First-principles data

DFT-r2SCAN gives CaHf2MnSe6 (C2/m, no. 12) (remark: the magnetic order is undecided) a maximum atomic magnetic moment μ_max of 4.42 Bohr magnetons, a magnetic polarization J of 0.07 T and an energy by which FM order is favored over the best competing order of -7 meV per magnetic atom. r2SCAN+rVV10 predicts that Cl4CuHg (P21/c, no. 14) (remark: the magnetic order is undecided) has a maximum atomic magnetic moment μ_max of 0.57 Bohr magnetons, a magnetic polarization J of 0.09 T and an energy by which FM order is favored over the best competing order of 3 meV per magnetic atom. DFT-r2SCAN predicts that Cr3S8Sn (R-3m, no. 166) (remark: the magnetic order is undecided) has a maximum atomic magnetic moment μ_max of 2.49 Bohr magnetons, a magnetic polarization J of 0.31 T, a magnitude of the spin polarisation of the Fermi-level density of states of 71 % and an energy by which FM order is favored over the best competing order of 1 meV per magnetic atom. DFT-r2SCAN predicts that Ni2Pt3 (P4132, no. 213) has a maximum atomic magnetic moment μ_max of 1.01 Bohr magnetons, a magnetic polarization J of 0.49 T and a magnitude of the spin polarisation of the Fermi-level density of states of 43 %. r2SCAN+rVV10 predicts that Fe3TaSe5 (P-1) has a maximum atomic magnetic moment μ_max of 3.09 Bohr magnetons, a magnetic polarization J of 0.01 T, a magnitude of the spin polarisation of the Fermi-level density of states of 30 % and an energy by which FM order is favored over the best competing order of -216 meV per magnetic atom. r2SCAN+rVV10 gives SnIr2O7 (P21/c) a maximum atomic magnetic moment μ_max of 0.79 Bohr magnetons and an energy by which FM order is favored over the best competing order of -53 meV per magnetic atom. DFT-r2SCAN gives Mn2PdSi (Fm-3m, no. 225) a maximum atomic magnetic moment μ_max of 3.75 Bohr magnetons, a magnetic polarization J of 0.00 T, a magnitude of the spin polarisation of the Fermi-level density of states of 0.00 % and an energy by which FM order is favored over the best competing order of -103 meV per magnetic atom. DFT-r2SCAN gives La2RhSe (P63/mmc, no. 194) (remark: the magnetic order is undecided) a maximum atomic magnetic moment μ_max of 0.04 Bohr magnetons, a magnetic polarization J of 0.03 T, a magnitude of the spin polarisation of the Fermi-level density of states of 7 % and an energy by which FM order is favored over the best competing order of 1 meV per magnetic atom. r2SCAN+U predicts that AuCrF3 (P4/nmm, no. 129) (remark: the magnetic order is undecided) has a maximum atomic magnetic moment μ_max of 2.26 Bohr magnetons, a magnetic polarization J of 0.00 T, a magnitude of the spin polarisation of the Fermi-level density of states of 0.00 % and an energy by which FM order is favored over the best competing order of -1 meV per magnetic atom. DFT-r2SCAN gives O4Ru2Sr (P4/mmm, no. 123) a maximum atomic magnetic moment μ_max of 1.01 Bohr magnetons, a magnetic polarization J of 0.00 T, a magnitude of the spin polarisation of the Fermi-level density of states of 0.00 % and an energy by which FM order is favored over the best competing order of -53 meV per magnetic atom. r2SCAN+rVV10 gives ScCoNi3As4 (P3m1) (remark: the magnetic order is undecided) a maximum atomic magnetic moment μ_max of 0.74 Bohr magnetons, a magnetic polarization J of 0.00 T, a magnitude of the spin polarisation of the Fermi-level density of states of 0.00 % and an energy by which FM order is favored over the best competing order of -3.6 meV per magnetic atom. DFT-r2SCAN gives CoLaSn (P63/mmc, no. 194) a maximum atomic magnetic moment μ_max of 1.83 Bohr magnetons, a magnetic polarization J of 0.00 T, a magnitude of the spin polarisation of the Fermi-level density of states of 0.00 % and an energy by which FM order is favored over the best competing order of -5 meV per magnetic atom. r2SCAN+rVV10 gives MgMo2Se6W (P1, no. 1) a maximum atomic magnetic moment μ_max of 0.80 Bohr magnetons, a magnetic polarization J of 0.00 T and an energy by which FM order is favored over the best competing order of -30 meV per magnetic atom. DFT-r2SCAN predicts that O4Y3 (Pnma, no. 62) has a maximum atomic magnetic moment μ_max of 0.12 Bohr magnetons, a magnetic polarization J of 0.00 T and an energy by which FM order is favored over the best competing order of -20 meV per magnetic atom. r2SCAN+rVV10 gives Cu2CdMn3O8 (P4332) a maximum atomic magnetic moment μ_max of 2.57 Bohr magnetons, a magnetic polarization J of 0.72 T and an energy by which FM order is favored over the best competing order of 4 meV per magnetic atom. DFT-HSE06 gives CoFMn8Ni6O23 (P1, no. 1) a maximum atomic magnetic moment μ_max of 2.56 Bohr magnetons and an energy by which FM order is favored over the best competing order of -53 meV per magnetic atom. DFT-r2SCAN gives IrO5Sc2 (Cc, no. 9) (remark: the magnetic order is undecided) a maximum atomic magnetic moment μ_max of 0.21 Bohr magnetons, a magnetic polarization J of 0.05 T, a magnitude of the spin polarisation of the Fermi-level density of states of 32 % and an energy by which FM order is favored over the best competing order of -1 meV per magnetic atom. r2SCAN+U predicts that FeO4Zr (P1, no. 1) has a maximum atomic magnetic moment μ_max of 3.88 Bohr magnetons, a magnetic polarization J of 0.00 T and an energy by which FM order is favored over the best competing order of -186 meV per magnetic atom. r2SCAN+U predicts that YMnInO5 (C2/m) (remark: the magnetic order is undecided) has a maximum atomic magnetic moment μ_max of 2.64 Bohr magnetons, a magnetic polarization J of 0.35 T and an energy by which FM order is favored over the best competing order of 0.0 meV per magnetic atom. r2SCAN+U predicts that NiO3SrZn (P4/mmm, no. 123) (remark: the magnetic order is undecided) has a maximum atomic magnetic moment μ_max of 1.04 Bohr magnetons, a magnetic polarization J of 0.00 T, a magnitude of the spin polarisation of the Fermi-level density of states of 0.00 % and an energy by which FM order is favored over the best competing order of -1 meV per magnetic atom. DFT-r2SCAN gives GeMn4Se2 (I4/mmm, no. 139) a maximum atomic magnetic moment μ_max of 4.03 Bohr magnetons, a magnetic polarization J of 0.00 T and an energy by which FM order is favored over the best competing order of -367 meV per magnetic atom. DFT-r2SCAN gives BaMnTaN3 (C2/c) a maximum atomic magnetic moment μ_max of 3.87 Bohr magnetons, a magnetic polarization J of 0.00 T and an energy by which FM order is favored over the best competing order of -70 meV per magnetic atom. r2SCAN+rVV10 gives Al2Co2S5 (Pmc21, no. 26) a maximum atomic magnetic moment μ_max of 2.21 Bohr magnetons, a magnetic polarization J of 0.00 T and an energy by which FM order is favored over the best competing order of -159.1 meV per magnetic atom. DFT-r2SCAN gives Co2GaGe (Fm-3m, no. 225) a maximum atomic magnetic moment μ_max of 0.83 Bohr magnetons, a magnetic polarization J of 0.36 T, a magnitude of the spin polarisation of the Fermi-level density of states of 27 % and an energy by which FM order is favored over the best competing order of 50 meV per magnetic atom. r2SCAN+rVV10 predicts that Sc3TiMnP5 (P4/nmm) has a maximum atomic magnetic moment μ_max of 3.08 Bohr magnetons, a magnetic polarization J of 0.00 T, a magnitude of the spin polarisation of the Fermi-level density of states of 0.00 % and an energy by which FM order is favored over the best competing order of -199 meV per magnetic atom. DFT-r2SCAN predicts that CoFeLi4S4 (Pc, no. 7) has a maximum atomic magnetic moment μ_max of 3.29 Bohr magnetons, a magnetic polarization J of 0.00 T, a magnitude of the spin polarisation of the Fermi-level density of states of 0.00 % and an energy by which FM order is favored over the best competing order of -108 meV per magnetic atom. r2SCAN+U gives Ba4LiMnO12TeW (R3m, no. 160) a maximum atomic magnetic moment μ_max of 4.20 Bohr magnetons, a magnetic polarization J of 0.00 T and an energy by which FM order is favored over the best competing order of -8 meV per magnetic atom. r2SCAN+U gives CoRuO3 (Pmn21) (remark: the magnetic order is undecided) a maximum atomic magnetic moment μ_max of 2.45 Bohr magnetons, a magnetic polarization J of 0.00 T and a magnitude of the spin polarisation of the Fermi-level density of states of 0.00 %. DFT-r2SCAN gives HgNaTi (P4/nmm, no. 129) a maximum atomic magnetic moment μ_max of 1.29 Bohr magnetons, a magnetic polarization J of 0.00 T, a magnitude of the spin polarisation of the Fermi-level density of states of 0.00 % and an energy by which FM order is favored over the best competing order of -6 meV per magnetic atom. r2SCAN+U gives Nd2Cu2O5 (Pbam) (remark: 4f moments left out) a maximum atomic magnetic moment μ_max of 0.60 Bohr magnetons, a magnetic polarization J of 0.00 T and an energy by which FM order is favored over the best competing order of -131 meV per magnetic atom. r2SCAN+rVV10 predicts that ClO6RuY (Pc, no. 7) has a maximum atomic magnetic moment μ_max of 1.22 Bohr magnetons, a magnetic polarization J of 0.07 T, a magnitude of the spin polarisation of the Fermi-level density of states of 64 % and an energy by which FM order is favored over the best competing order of -112 meV per magnetic atom. r2SCAN+U+rVV10 gives Mn2O6SiSn (I-42d, no. 122) a maximum atomic magnetic moment μ_max of 4.29 Bohr magnetons, a magnetic polarization J of 0.00 T and an energy by which FM order is favored over the best competing order of -21 meV per magnetic atom.